r²SCAN predicts that N substituting for O (next to 1 H and 1 P) in ferroelectric RbH2PO4 (Fdd2) (1 in 16) has a cell parameter a of 10.87 Å, a lattice parameter b of 10.80 Å, a cell length c of 7.326 Å, a mean dopant–neighbour distance over the 2 closest atoms of 1.361 Å and a volumetric strain based on volume per atom of 1.099 %. PBEsol gives Cd₅ZnSe₃S₃ (Pm, #6) a V/N of 25.5 Å³ per atom. r²SCAN predicts that the IrNaRb₂Br₆ (101̄0) surface (P3̄m1, #164) (6.4 Å film) has an ionisation energy of 5.13 eV. PBEsol predicts that Co₃Rh₃Ir₃VTa₂ (P1̄, #2) has a heat of formation of -0.45 eV atom⁻¹.